Simulation summary

vacancy-compensated N-doped tetragonal HfO2 (P42/nmc), with N on 9.38% of anion sites and vacancies on 4.69% of O sites, unstrained Hf32O55N6 supercell; DFT (LDA) (remark: not checked against measurements); shortest lattice parameter of the pseudocubic cell 5.004 Å; intermediate pseudocubic lattice constant 5.018 Å; pseudocubic long-axis length 5.055 Å
t-ZrO2:Be (P42/nmc) with 6.25% Be on the cation sublattice and 3.12% charge-compensating V_O on the O sublattice, cell and ions relaxed to zero stress, single Zr30Be2O62 SQS cell; DFT-PBEsol (remark: not checked against measurements); shortest lattice parameter of the pseudocubic cell 5.060 Å; intermediate pseudocubic lattice constant 5.064 Å; pseudocubic long-axis length 5.146 Å
O-deficient, Gd-doped monoclinic ZrO2 (P21/c), 6.25% of cation sites holding Gd and 1.56% of O sites empty for charge neutrality, polar-phase (001) in-plane lattice, ε_∥ = +1%, this phase in its lowest-energy epitaxial orientation, single quasirandom Zr30Gd2O63 supercell; r2SCAN+rVV10 (remark: not checked against measurements); shortest lattice parameter of the pseudocubic cell 5.139 Å; intermediate pseudocubic lattice constant 5.279 Å; pseudocubic long-axis length 5.330 Å
O-deficient, La-doped monoclinic HfO2 (P21/c), 6.25% of cation sites holding La and 1.56% of O sites empty for charge neutrality, polar-phase (001) in-plane lattice, ε_∥ = +2%, this phase in its lowest-energy epitaxial orientation, single quasirandom Hf30La2O63 supercell; r2SCAN+rVV10 (remark: not checked against measurements); shortest lattice parameter of the pseudocubic cell 5.143 Å; intermediate pseudocubic lattice constant 5.144 Å; pseudocubic long-axis length 5.369 Å
t-HfO2:Mn (P42/nmc) with 9.38% Mn on the cation sublattice and 4.69% charge-compensating V_O on the O sublattice, cell and ions relaxed to zero stress, single Hf29Mn3O61 SQS cell; hybrid DFT (HSE06) (remark: not checked against measurements; the tetragonal cell is distorted, and is tetragonal only on average); shortest lattice parameter of the pseudocubic cell 5.084 Å; intermediate pseudocubic lattice constant 5.092 Å; pseudocubic long-axis length 5.094 Å
O-deficient, Gd-doped monoclinic Hf0.5Zr0.5O2 (P21/c), 6.25% of cation sites holding Gd and 1.56% of O sites empty for charge neutrality, polar-phase (001) in-plane lattice, ε_∥ = -3%, this phase in its lowest-energy epitaxial orientation, single quasirandom Hf15Zr15Gd2O63 supercell; DFT (LDA) (remark: not checked against measurements); shortest lattice parameter of the pseudocubic cell 4.865 Å; intermediate pseudocubic lattice constant 5.056 Å; pseudocubic long-axis length 5.391 Å
t-Hf0.5Zr0.5O2:Ca (P42/nmc) with 6.25% Ca on the cation sublattice and 3.12% charge-compensating V_O on the O sublattice, polar-phase (001) in-plane lattice, ε_∥ = 0%, this phase in its lowest-energy epitaxial orientation, single quasirandom Hf15Zr15Ca2O62 supercell; DFT (r2SCAN) (remark: not checked against measurements; the tetragonal cell is distorted, and is tetragonal only on average); shortest lattice parameter of the pseudocubic cell 5.056 Å; intermediate pseudocubic lattice constant 5.103 Å; pseudocubic long-axis length 5.272 Å
t-Hf0.5Zr0.5O2:Ca (P42/nmc) with 3.12% Ca on the cation sublattice and 1.56% charge-compensating V_O on the O sublattice, polar-phase (111) in-plane lattice, ε_∥ = -2%, this phase in its lowest-energy epitaxial orientation, single quasirandom Zr16Hf15CaO63 supercell; r2SCAN+rVV10 (remark: not checked against measurements; the tetragonal cell is distorted, and is tetragonal only on average); shortest lattice parameter of the pseudocubic cell 5.084 Å; intermediate pseudocubic lattice constant 5.097 Å; pseudocubic long-axis length 5.133 Å
P42/nmc tetragonal modification of ZrO2, +1% biaxial strain relative to the polar phase's (011) plane, lowest-energy orientation for this phase; DFT-PBEsol (remark: not checked against measurements); shortest lattice parameter of the pseudocubic cell 5.067 Å; intermediate pseudocubic lattice constant 5.067 Å; pseudocubic long-axis length 5.309 Å
tetragonal (P42/nmc) HfO2 with Sc on 6.25% of the cation sites and Ta on 6.25% of the cation sites, stress-free, one quasi-random Hf28Sc2Ta2O64 cell; hybrid DFT (HSE06) (remark: not checked against measurements; the tetragonal cell is distorted, and is tetragonal only on average); shortest lattice parameter of the pseudocubic cell 5.060 Å; intermediate pseudocubic lattice constant 5.065 Å; pseudocubic long-axis length 5.192 Å
ZrO2 + 12.5 at.% Er (cation basis), orthorhombic Pbca, antipolar, with 3.12% of O sites empty to balance the dopant charge, cell and ions relaxed to zero stress, single Zr28Er4O62 SQS cell; DFT (LDA) (remark: not checked against measurements); shortest lattice parameter of the pseudocubic cell 5.044 Å; intermediate pseudocubic lattice constant 5.080 Å; pseudocubic long-axis length 5.202 Å
Pb-doped orthorhombic Pbcn HfO2 with 6.25% of cation sites doped and charge-compensating O vacancies on 3.12% of O sites, cell and ions relaxed to zero stress, single Hf30Pb2O62 SQS cell; DFT (r2SCAN) (remark: not checked against measurements); shortest lattice parameter of the pseudocubic cell 4.938 Å; intermediate pseudocubic lattice constant 5.230 Å; pseudocubic long-axis length 5.708 Å
monoclinic (P21/c) ZrO2 with Si on 18.8% of the cation sites, stress-free, one quasi-random Zr26Si6O64 cell; r2SCAN+rVV10 (remark: not checked against measurements; the monoclinic phase is strongly distorted; a more distorted form of the stress-free monoclinic phase is lower); shortest lattice parameter of the pseudocubic cell 5.036 Å; intermediate pseudocubic lattice constant 5.074 Å; pseudocubic long-axis length 5.326 Å
ZrO2 + 3.12 at.% Ca (cation basis), orthorhombic Pbca, antipolar, with 1.56% of O sites empty to balance the dopant charge, polar-phase (111) in-plane lattice, ε_∥ = -3%, this phase in its lowest-energy epitaxial orientation, single quasirandom Zr31CaO63 supercell; DFT (r2SCAN) (remark: not checked against measurements); shortest lattice parameter of the pseudocubic cell 5.005 Å; intermediate pseudocubic lattice constant 5.072 Å; pseudocubic long-axis length 5.218 Å
m-ZrO2 (space group P21/c) with substitutional Ta at 6.25% of cation sites and N at 3.12% of anion sites, cell and ions relaxed to zero stress, single Zr30Ta2O62N2 SQS cell; r2SCAN+rVV10 (remark: not checked against measurements); shortest lattice parameter of the pseudocubic cell 5.123 Å; intermediate pseudocubic lattice constant 5.213 Å; pseudocubic long-axis length 5.299 Å
monoclinic (P21/c) HfO2 with Ti on 12.5% of the cation sites, clamped to the polar phase's (001) plane at -2% biaxial strain, in its own lowest orientation, one quasi-random Hf28Ti4O64 cell; DFT (r2SCAN) (remark: not checked against measurements); shortest lattice parameter of the pseudocubic cell 4.890 Å; intermediate pseudocubic lattice constant 5.134 Å; pseudocubic long-axis length 5.323 Å
t-Hf0.5Zr0.5O2:Sr (P42/nmc) with 3.12% Sr on the cation sublattice and 1.56% charge-compensating V_O on the O sublattice, cell and ions relaxed to zero stress, single Zr16Hf15SrO63 SQS cell; DFT-PBEsol (remark: not checked against measurements); shortest lattice parameter of the pseudocubic cell 5.078 Å; intermediate pseudocubic lattice constant 5.081 Å; pseudocubic long-axis length 5.174 Å
monoclinic Hf0.5Zr0.5O2 (P21/c) missing 1.56% of its O atoms, with the resulting vacancies uncompensated, cell and ions relaxed to zero stress, single Hf16Zr16O63 SQS cell; hybrid DFT (HSE06) (remark: not checked against measurements); shortest lattice parameter of the pseudocubic cell 5.138 Å; intermediate pseudocubic lattice constant 5.187 Å; pseudocubic long-axis length 5.307 Å
t-Hf0.5Zr0.5O2:Gd (P42/nmc) with 12.5% Gd on the cation sublattice and 3.12% charge-compensating V_O on the O sublattice, cell and ions relaxed to zero stress, single Hf14Zr14Gd4O62 SQS cell; r2SCAN+rVV10 (remark: not checked against measurements; the tetragonal cell is distorted, and is tetragonal only on average; nearer to cubic than to tetragonal); shortest lattice parameter of the pseudocubic cell 5.125 Å; intermediate pseudocubic lattice constant 5.136 Å; pseudocubic long-axis length 5.140 Å
Hf0.5Zr0.5O2:La (Pca2₁, 6.25% cation-site substitution, 1.56% of O sites vacant for charge balance), polar-phase (001) in-plane lattice, ε_∥ = +2%, this phase in its lowest-energy epitaxial orientation, single quasirandom Hf15Zr15La2O63 supercell; DFT-PBEsol (remark: not checked against measurements); shortest lattice parameter of the pseudocubic cell 5.004 Å; intermediate pseudocubic lattice constant 5.161 Å; pseudocubic long-axis length 5.377 Å
(Gd,Si):HfO2, tetragonal P42/nmc, 6.25% Gd plus 3.12% Si cation-site substitution with compensating vacancies on 1.56% of O sites, cell and ions relaxed to zero stress, single Hf29Gd2SiO63 SQS cell; DFT-PBEsol (remark: not checked against measurements; the tetragonal cell is distorted, and is tetragonal only on average); shortest lattice parameter of the pseudocubic cell 5.073 Å; intermediate pseudocubic lattice constant 5.106 Å; pseudocubic long-axis length 5.157 Å
ZrO2 + 6.25 at.% Sc (cation basis), orthorhombic Pbca, antipolar, with 1.56% of O sites empty to balance the dopant charge, polar-phase (111) in-plane lattice, ε_∥ = +1%, this phase in its lowest-energy epitaxial orientation, single quasirandom Zr30Sc2O63 supercell; r2SCAN+rVV10 (remark: not checked against measurements); shortest lattice parameter of the pseudocubic cell 5.058 Å; intermediate pseudocubic lattice constant 5.122 Å; pseudocubic long-axis length 5.270 Å
Zn-doped orthorhombic Pbcn Hf0.5Zr0.5O2 with 3.12% of cation sites doped and charge-compensating O vacancies on 1.56% of O sites, cell and ions relaxed to zero stress, single Zr16Hf15ZnO63 SQS cell; DFT (r2SCAN) (remark: not checked against measurements); shortest lattice parameter of the pseudocubic cell 4.952 Å; intermediate pseudocubic lattice constant 5.227 Å; pseudocubic long-axis length 5.716 Å
O-deficient, Sc-doped monoclinic HfO2 (P21/c), 6.25% of cation sites holding Sc and 1.56% of O sites empty for charge neutrality, polar-phase (111) in-plane lattice, ε_∥ = -1%, this phase in its lowest-energy epitaxial orientation, single quasirandom Hf30Sc2O63 supercell; DFT-PBEsol (remark: not checked against measurements; the monoclinic phase is strongly distorted); shortest lattice parameter of the pseudocubic cell 5.038 Å; intermediate pseudocubic lattice constant 5.147 Å; pseudocubic long-axis length 5.347 Å